Compound; Symmetry; Case; Functional; Remark; Ideal shear strength (first maximum of the true stress) [GPa]
silicon(IV) oxide (SiO2); No. 152; α-quartz structure, in shear on (11-20) along [0001], other stresses relaxed; RPBE; "the same calculation in r2SCAN missed its lab check; the functionals may not fail in the same way; the indices depend on the axes' setting, which may be turned 180° about c from the usual one; the crystal gives way abruptly"; 18.1